crystal  space group  system  functional  remark  result
silicon (Si)  -  nearest-neighbor Se(Si)–Au(Si) pair, charge +2, spin 1/2, about Cs symmetry, nucleus: Si with 4 Si at 2.35 to 2.36 Å, 3.76 Å from the atom with the most spin, mean of 2 alike  HSE06  -  net spin within the atom's Voronoi cell 0.033 electrons; spin-up minus spin-down s occupation in the atom's PAW sphere 0.002 electrons; site-projected net spin of p character (PAW sphere) 0.014 electrons; integrated d spin density inside the atomic PAW sphere 0.001 electrons
alpha-quartz germanium oxide  No. 152  point defect Y(Ge), charge 0, spin 1/2, about C1 symmetry, nucleus: Ge with 4 O at 1.74 Å, 3.69 Å from the atom with the most spin  r2SCAN on HSE06 geometries  a lower, rearranged state exists  net spin within the atom's Voronoi cell 0.000 electrons
4H-SiC  P63mc  interstitial Au, 4H polytype, charge +2, spin 1/2, about Cs symmetry, nucleus: Si with 4 C at 1.83 to 1.90 Å, 1.83 Å from the atom with the most spin  PBEsol on HSE06 geometries  -  net spin within the atom's Voronoi cell 0.013 electrons
monoclinic HfO2  P21/c  In on Hf's site next to interstitial H, charge -1, spin 1/2, about C1 symmetry, nucleus: Hf with 7 O at 2.10 to 2.24 Å and 1 H at 2.38 Å, with the most spin  PBEsol on HSE06 geometries  this charge is never the stable one  net spin within the atom's Voronoi cell 0.238 electrons
indium(III) phosphide (InP)  -  nearest-neighbor H(i)–O(P) pair, charge +1, spin 1/2, about C3v symmetry, nucleus: In with 1 H at 2.42 Å and 3 P at 2.54 Å, 2.42 Å from the atom with the most spin  PBEsol on HSE06 geometries  this charge is never the stable one  net spin within the atom's Voronoi cell 0.193 electrons
anatase titania  -  point defect Cr(Ti), charge -1, spin 3/2, about D2d symmetry, nucleus: Cr with 6 O at 1.97 to 1.98 Å, part of the defect and with the most spin  PBEsol on HSE06 geometries  -  net spin within the atom's Voronoi cell 2.611 electrons
HZO (HfZrO4)  No. 7  nearest-neighbor N(O)–La(Zr) pair, polar orthorhombic phase, Hf and Zr in alternate (001) planes, charge +1, spin 1/2, on the O site with 2 Hf and 2 Zr at a mean 2.19 Å, about C1 symmetry, nucleus: La with 7 O at 2.26 to 2.73 Å and 1 N at 2.67 Å, part of the defect, 2.67 Å from the atom with the most spin  r2SCAN on HSE06 geometries  -  net spin within the atom's Voronoi cell 0.003 electrons
A-lanthanum(III) oxide  -  nearest-neighbor Si(La)–N(O) pair, charge +3, spin 1/2, on the O site with 4 La at a mean 2.39 Å, about C1 symmetry, nucleus: La with 7 O at 2.33 to 2.80 Å and 1 N at 3.01 Å, 3.01 Å from the atom with the most spin  r2SCAN on HSE06 geometries  -  net spin within the atom's Voronoi cell 0.003 electrons
aluminum nitride (AlN)  -  nearest-neighbor Zr(Al)–C(N) pair, charge -1, spin 1/2, about Cs symmetry, nucleus: C with 3 Al at 1.89 to 1.91 Å and 1 Zr at 2.14 Å, part of the defect, 2.14 Å from the atom with the most spin  HSE06  -  net spin within the atom's Voronoi cell 0.025 electrons; spin-up minus spin-down s occupation in the atom's PAW sphere -0.001 electrons
disilicon dinitride oxide (Si2N2O)  No. 36  nearest-neighbor O(N)–F(O) pair, charge +1, spin 1/2, about C1 symmetry, nucleus: Si with 2 N at 1.71 Å and 1 O at 1.86 Å, with the most spin  PBEsol on HSE06 geometries  this charge is never the stable one  net spin within the atom's Voronoi cell 0.523 electrons
cassiterite (stannic oxide)  -  nearest-neighbor H(i)–Ga(Sn) pair, charge +1, spin 1/2, about C1 symmetry, nucleus: Sn with 6 O at 2.03 to 2.22 Å, 4.9 Å from the atom with the most spin  r2SCAN on HSE06 geometries  -  net spin within the atom's Voronoi cell 0.000 electrons
zircon-type hafnium orthosilicate  -  nearest-neighbor P(Si)–B(Si) pair, charge +1, spin 1/2, about Cs symmetry, nucleus: Si with 4 O at 1.62 to 1.63 Å, 3.22 Å from the atom with the most spin  r2SCAN on HSE06 geometries  -  net spin within the atom's Voronoi cell -0.001 electrons